Crystal	System	Method	Wiberg bond index of the Ga–P bond to the leaving group	IAO-derived partial atomic charge on the P being displaced [e]
second transition state of water attack on the GaP model cluster Ga(OH)2(H2O)-PH2 in aqueous solution (Ga–P cleavage pathway)	6 further explicit waters, in pure water, hydrolysis; at this point: Ga-P breaks	ωB97M-V/SMD//B3LYP-D4	0.26	0.15